crystal, space group, method, net magnetic moment μ [Bohr magnetons per atom]
Cu2PdCl6, P-31m, r2SCAN, 0.00
K2FeGaO4, I-4, r²SCAN+rVV10, 0.00
NaBaBi, P-62m, HSE06, 0.00
Li4Pd3O8, R-3m, r2SCAN, 0.00
tungstic oxide, P6_3, r²SCAN+D4, 0.00
ThTiF8, P4/nbm, r²SCAN+rVV10, 0.00
Na4OBr2, I4/mmm, r2SCAN, 0.00
TlAgW2O8, P2, r2SCAN, 0.00
LiNbO3-type magnesium metastannate, -, r²SCANh, 0.00
Au3TeBr, P2_1/m, r²SCAN+rVV10, 0.00
Cr3N2H, R-3m, PBE, 0.00
Ti2CN, R-3m, PBE, 0.00